First-principles data

VASP (PBE, full mesh) gives Te in 1.9 µm of silicon, doped to 1e16 cm⁻³ an energy of the first level measured from the valence-band edge of 0.518 eV, a depth of the last defect level below the CBM of 0.352 eV and a log₁₀ of the current density under dark conditions of -17.3 A/cm².